compound, symmetry, theory, intralayer hole effective mass [mₑ], "m*_DOS,h [mₑ]", 300 K effective density of valence-band states N_V [cm⁻³], VB1–VB2 splitting in the spin channel of the VBM [eV], depth of the opposite-spin valence-band top below the VBM [eV]
monoclinic CsCrH2F6, C2/c, r2SCAN+U+rVV10, 10, 9.0, 6.7e+20, 0.00, 2.06
triclinic Cu(NO3)2, P-1, r2SCAN+rVV10, 3.5, 3.6, 1.7e+20, 0.98, 0.34
orthorhombic USnTe4, Cmc2_1, r2SCAN+rVV10, 0.98, 1.0, 2.7e+19, 0.00, 0.03
triclinic RbNpI4, P-1, r2SCAN+rVV10, 4.8, 3.0, 1.3e+20, 0.10, 0.95
monoclinic Bi2MnCl8, C2/m, r2SCAN+U+rVV10, 7.1, 6.0, 3.6e+20, 0.00, 0.78
monoclinic Ge2VI6, C2/m, r2SCAN+U+rVV10, 1.3, 1.2, 3.4e+19, 0.35, 0.44
monoclinic MnZrF6, C2/m, r2SCAN+U+rVV10, 1.5, 5.2, 3e+20, 0.30, 2.85
monoclinic InCrF4, C2/m, r2SCAN+U+rVV10, 0.51, 0.79, 1.8e+19, 2.27, 0.14